Calculations on 3C-SiC with revTPSS (remark: doubtful: it includes the strain energy of another functional's geometry) yield a total energy with respect to the R3m structure of 0.82 meV atom⁻¹.